Simulation summary

| formula | system | method | E<sub>kin</sub>,⊥ of the N atom at 3.46 fs [eV] | E<sub>kin</sub>,⊥ of the N atom at 7.37 fs [eV] | E<sub>kin</sub>,⊥ of the N atom at 11.29 fs [eV] | E<sub>kin</sub>,⊥ of the N atom at 16.64 fs [eV] | E<sub>kin</sub>,⊥ of the N atom at 22.4 fs [eV] | E<sub>kin</sub>,⊥ of the N atom at 28.17 fs [eV] |
|---|---|---|---|---|---|---|---|---|
| TiN(111), with a full layer of O in the places of the next N | recoil ejection of N from the surface, single trajectory, N bonded to 6 Ti atoms of the slab and 2.18 Å lower than the highest atom, given 18.31 eV of kinetic energy along the outward normal, 0.93 nm² supercell, T = 0 K | r2SCAN molecular dynamics | 15.97 | 11.03 | 8.00 | 6.91 | 5.34 | 3.24 |